We ran PET-OMAD-S (machine-learned potential) on CaScCu2Ga2 (P-3m1) and found that its G_Hill is 40.69 GPa, its Hill Young's modulus EH is 101.8 GPa, its elastic modulus C11 is 163.8 GPa, its elastic modulus C12 is 51.40 GPa, its elastic modulus C13 is 29.48 GPa and its elastic modulus C33 is 94.69 GPa.
We ran MACE-MPA-0 (machine-learned potential) on In6Ga2As4SbP3 (Fmm2) and found that its G_Hill is 25.23 GPa, its Hill Young's modulus EH is 66.05 GPa, its highest Γ-point phonon frequency of the simulation cell is 318.6 1/cm, its ΔH_mix relative to In3GaAs2Sb2 (Pmm2) and In3GaAs2P2 (Pmm2) is 1.958 meV per atom, its polycrystalline Poisson's ratio ν (Hill average) is 0.309 and its estimated Vickers hardness (empirical correlation) is 3.809 GPa.
We ran DFT (PBEsol) on CdInSbS (R3m) and found that its G_Hill is 18.07 GPa, its Hill Young's modulus EH is 48.08 GPa, its elastic modulus C11 is 75.86 GPa, its elastic modulus C12 is 34.65 GPa, its elastic modulus C13 is 30.32 GPa and its elastic modulus C33 is 83.22 GPa.
We ran SevenNet-0 (machine-learned potential) on PbGeSi16C2 (Cm) and found that its G_Hill is 27.34 GPa, its Hill Young's modulus EH is 73.01 GPa, its highest Γ-point phonon frequency of the simulation cell is 718.1 1/cm, its polycrystalline Poisson's ratio ν (Hill average) is 0.335, its polycrystalline longitudinal sound velocity is 5.870 km/s and its transverse sound velocity vt of the polycrystalline aggregate is 2.924 km/s.
We ran PET-OMat-S (machine-learned potential) on HfScAl3 (C2) and found that its G_Hill is 55.71 GPa, its Hill Young's modulus EH is 139.3 GPa, its highest Γ-point phonon frequency of the simulation cell is 373.8 1/cm, its polycrystalline Poisson's ratio ν (Hill average) is 0.250, its polycrystalline longitudinal sound velocity is 5.573 km/s and its transverse sound velocity vt of the polycrystalline aggregate is 3.216 km/s.
We ran PET-OMAD-S (machine-learned potential) on Ba3CuIn (C2/m) and found that its G_Hill is 7.33 GPa, its Hill Young's modulus EH is 18.47 GPa, its polycrystalline Poisson's ratio ν (Hill average) is 0.260, its polycrystalline longitudinal sound velocity is 2.130 km/s, its transverse sound velocity vt of the polycrystalline aggregate is 1.213 km/s and its elastic-constant Debye temperature TD is 118.0 K.
When AgCu3Al2 (P3m1) is calculated with EAM (force field), the G_Hill is 30.26 GPa, the Hill Young's modulus EH is 83.11 GPa, the elastic modulus C11 is 163.6 GPa, the elastic modulus C12 is 88.16 GPa, the elastic modulus C13 is 79.14 GPa and the elastic modulus C33 is 161.9 GPa.
We ran PET-OMat-S (machine-learned potential) on BeAg2SnS4 (I-42m) and found that its G_Hill is 23.66 GPa, its Hill Young's modulus EH is 62.65 GPa, its elastic modulus C11 is 74.43 GPa, its elastic modulus C12 is 50.70 GPa, its elastic modulus C13 is 48.38 GPa and its elastic modulus C33 is 92.03 GPa.
When ZrTi3Nb2Sb2 (I4mm) is calculated with PET-OMat-S (machine-learned potential), the G_Hill is 49.16 GPa, the Hill Young's modulus EH is 129.8 GPa, the highest Γ-point phonon frequency of the simulation cell is 233.5 1/cm, the ΔH_mix relative to Ti2NbSb (P4/mmm) and Zr2NbSb (P4/mmm) is 22.87 meV per atom, the polycrystalline Poisson's ratio ν (Hill average) is 0.320 and the polycrystalline longitudinal sound velocity is 5.073 km/s.
We ran DFT (PBEsol) on In3GaP2Sb2 (P3m1) and found that its G_Hill is 26.01 GPa, its Hill Young's modulus EH is 67.31 GPa, its elastic modulus C11 is 90.45 GPa, its elastic modulus C12 is 40.89 GPa and its elastic modulus C13 is 29.13 GPa.
We ran MACE-MPA-0 (machine-learned potential) on Ta3Mn3Co3AlGa2 (Imm2) and found that its G_Hill is 92.27 GPa, its Hill Young's modulus EH is 241.2 GPa, its highest Γ-point phonon frequency of the simulation cell is 339.6 1/cm, its ΔH_mix relative to TaMnCoGa (F-43m) and TaMnCoAl (F-43m) is 1.455 meV per atom, its polycrystalline Poisson's ratio ν (Hill average) is 0.307 and its polycrystalline longitudinal sound velocity is 5.494 km/s.
When InBiS2 (Cm) is calculated with rVV10, the G_Hill is 14.13 GPa, the Hill Young's modulus EH is 37.36 GPa and the polycrystalline Poisson's ratio ν (Hill average) is 0.322.
When Nb4Cr3 (P6/mmm) is calculated with PET-OMat-S (machine-learned potential), the G_Hill is 77.40 GPa, the Hill Young's modulus EH is 206.5 GPa, the elastic modulus C11 is 319.4 GPa, the elastic modulus C12 is 161.6 GPa, the elastic modulus C13 is 144.8 GPa and the elastic modulus C33 is 324.4 GPa.
We ran SevenNet-0 (machine-learned potential) on YTlSSe (P6_3mc) and found that its G_Hill is 17.18 GPa, its Hill Young's modulus EH is 45.07 GPa, its elastic modulus C11 is 68.02 GPa, its elastic modulus C12 is 27.38 GPa, its elastic modulus C13 is 26.41 GPa and its elastic modulus C33 is 63.12 GPa.
We ran MACE-MPA-0 (machine-learned potential) on ScMo2Al2In2 (Imm2) and found that its G_Hill is 53.65 GPa, its Hill Young's modulus EH is 141.6 GPa, its highest Γ-point phonon frequency of the simulation cell is 256.3 1/cm, its ΔH_mix relative to ScMo2Al4 (I4/mmm) and ScMo2In4 (I4/mmm) is 33.89 meV per atom, its polycrystalline Poisson's ratio ν (Hill average) is 0.319 and its polycrystalline longitudinal sound velocity is 5.508 km/s.
We ran MACE-MPA-0 (machine-learned potential) on Fe5Ni7 (C2/m) and found that its G_Hill is 79.17 GPa, its Hill Young's modulus EH is 207.2 GPa, its polycrystalline Poisson's ratio ν (Hill average) is 0.308, its polycrystalline longitudinal sound velocity is 5.842 km/s, its transverse sound velocity vt of the polycrystalline aggregate is 3.074 km/s and its elastic-constant Debye temperature TD is 454.8 K.
When HgPbO3 (R-3) is calculated with DFT (PBEsol), the G_Hill is 19.99 GPa, the Hill Young's modulus EH is 56.39 GPa, the elastic modulus C11 is 201.2 GPa, the elastic modulus C12 is 120.3 GPa, the elastic modulus C13 is 74.32 GPa and the elastic modulus C33 is 99.51 GPa.
When Ga2S2Te (I41md) is calculated with DFT (PBEsol), the G_Hill is 19.93 GPa, the Hill Young's modulus EH is 48.19 GPa, the elastic modulus C11 is 58.62 GPa, the elastic modulus C12 is 13.14 GPa, the elastic modulus C13 is 13.44 GPa and the elastic modulus C33 is 51.76 GPa.
When Nb2TaMo3W3 (Cm) is calculated with PET-OMat-S (machine-learned potential), the G_Hill is 88.40 GPa, the Hill Young's modulus EH is 236.4 GPa, the highest Γ-point phonon frequency of the simulation cell is 254.5 1/cm, the ΔH_mix relative to Nb2TaW6 (C2/m) and Nb2TaMo6 (C2/m) is -3.294 meV per atom, the polycrystalline Poisson's ratio ν (Hill average) is 0.337 and the polycrystalline longitudinal sound velocity is 5.185 km/s.
When antifluorite potassium hexabromorhenate is calculated with DFT (r2SCAN) (remark: not the ground state), the G_Hill is 7.95 GPa, the Hill Young's modulus EH is 20.40 GPa, the elastic modulus C11 is 23.21 GPa, the elastic modulus C12 is 11.93 GPa, the elastic modulus C44 is 10.01 GPa and the maximum spin magnetic moment on a single atom is 2.296 μ_B.
When Ag5PdAl (P1) is calculated with EAM (force field), the G_Hill is 34.39 GPa, the Hill Young's modulus EH is 93.33 GPa, the highest Γ-point phonon frequency of the simulation cell is 239.2 1/cm, the ΔH_mix relative to Ag6Al (R-3) and Pd6Al (R-3) is 28.23 meV per atom, the polycrystalline Poisson's ratio ν (Hill average) is 0.357 and the polycrystalline longitudinal sound velocity is 4.001 km/s.
We ran SevenNet-0 (machine-learned potential) on AgZnHgGaS2Se2 (Cm) and found that its G_Hill is 14.32 GPa, its Hill Young's modulus EH is 38.96 GPa, its highest Γ-point phonon frequency of the simulation cell is 320.4 1/cm, its ΔH_mix relative to AgHg2GaS2Se2 (Cm) and AgZn2GaS2Se2 (Cm) is 5.229 meV per atom, its polycrystalline Poisson's ratio ν (Hill average) is 0.360 and its polycrystalline longitudinal sound velocity is 3.416 km/s.
We ran MACE-MPA-0 (machine-learned potential) on Cr2MnZnF8 (C2/m) (remark: not the ground state) and found that its G_Hill is 33.71 GPa, its Hill Young's modulus EH is 89.07 GPa, its polycrystalline Poisson's ratio ν (Hill average) is 0.321, its polycrystalline longitudinal sound velocity is 5.735 km/s, its transverse sound velocity vt of the polycrystalline aggregate is 2.945 km/s and its elastic-constant Debye temperature TD is 413.5 K.
We ran SevenNet-l3i5 (machine-learned potential) on Sr4Ca4Si3Ge (I4mm) and found that its G_Hill is 15.57 GPa, its Hill Young's modulus EH is 40.33 GPa, its highest Γ-point phonon frequency of the simulation cell is 233.3 1/cm, its ΔH_mix relative to SrCaGe (P4/nmm) and SrCaSi (P4/nmm) is 0.739 meV per atom, its polycrystalline Poisson's ratio ν (Hill average) is 0.295 and its polycrystalline longitudinal sound velocity is 4.286 km/s.